Computed values

gas-phase dissociative electron attachment e⁻ + Zr(CH2tBu)Cl3 → ZrCl3 + CH2tBu⁻ by PBE0-D3(BJ)//ωB97X-D3(BJ) (remark: not checked against measurements) -> thermochemical threshold energy at 0 K 2.87 eV
gas-phase dissociative ionization e⁻ + MoCl4(NEtMe) → MoCl3(NEtMe)⁺ + Cl + 2 e⁻ by PBE0-D3(BJ)//ωB97X-D3(BJ) (remark: not checked against measurements) -> thermochemical threshold energy at 0 K 9.72 eV
loss of Br⁻ from TeBr₃ on gas-phase electron attachment to leave neutral TeBr₂ by PBE0-D3(BJ)//ωB97X-D3(BJ) (remark: not checked against measurements) -> thermochemical threshold energy at 0 K -1.96 eV
gas-phase ion-pair formation e⁻ + GaCp → Ga⁺ + Cp⁻ + e⁻ by CCSD(T)//ωB97X-D3(BJ) (remark: not checked against measurements) -> thermochemical threshold energy at 0 K 7.83 eV
loss of H⁻ from C₂H₃Cl on gas-phase electron attachment to leave neutral CH₂CCl, parent molecule: chloroethylene by ωB97M-V//ωB97X-D3(BJ) (remark: not checked against measurements) -> thermochemical threshold energy at 0 K 3.88 eV
gas-phase ion-pair formation e⁻ + Mo(tBu)Cl5 → Mo(tBu)Cl4⁺ (as loosely held pieces) + Cl⁻ + e⁻ by r2SCAN-D4//ωB97X-D3(BJ) (remark: not checked against measurements; the neutral has a lower form) -> thermochemical threshold energy at 0 K 5.08 eV
gas-phase dissociative electron attachment e⁻ + SiCl2(OSiMe3) → SiCl2⁻ + OSiMe3 by ωB97M-V//ωB97X-D3(BJ) (remark: not checked against measurements) -> thermochemical threshold energy at 0 K 2.64 eV
the gas-phase dissociative ionization e⁻ + Zn(OEt) → Zn + OEt⁺ (rearranged) + 2 e⁻ by PBE0-D3(BJ)//ωB97X-D3(BJ) (remark: not checked against measurements) -> thermochemical threshold energy at 0 K 7.48 eV
gas-phase dissociative ionization e⁻ + SiCl2(NHMe2) → SiCl(NHMe2) + Cl⁺ + 2 e⁻ by r2SCAN-D4//ωB97X-D3(BJ) (remark: not checked against measurements) -> thermochemical threshold energy at 0 K 17.42 eV
gas-phase dissociative electron attachment e⁻ + BMe2(OiPr) → BMe2⁻ + OiPr by B2GP-PLYP-D3(BJ)//ωB97X-D3(BJ) (remark: not checked against measurements) -> thermochemical threshold energy at 0 K 5.93 eV
the gas-phase dissociative ionization e⁻ + IrCp(CO)(CNMe) → IrCp(CNMe) + CO⁺ + 2 e⁻, CNMe: methyl isocyanide by B2GP-PLYP-D3(BJ)//ωB97X-D3(BJ) (remark: not checked against measurements; a ground state's spin is unsure) -> thermochemical threshold energy at 0 K 17.31 eV
gas-phase electron-impact dissociative ionization WFCl₂ + e⁻ → F⁺ + WCl₂ + 2e⁻ by ωB97M-V//ωB97X-D3(BJ) (remark: not checked against measurements; a ground state's spin is unsure) -> thermochemical threshold energy at 0 K 23.18 eV